First-principles data

Li2AlInSe4 (I-4)
functional: HISS
electron band mass: 0.28 mₑ

CaBeZnTe3 (P3m1)
functional: PBEsol
electron band mass: 0.15 mₑ

HfZr2Se3S3 (P1)
functional: r2SCAN+D3(BJ)
remark: doubtful
electron band mass: 0.61 mₑ

Rb2CdFCl3 (Immm)
functional: r2SCAN
electron band mass: 0.48 mₑ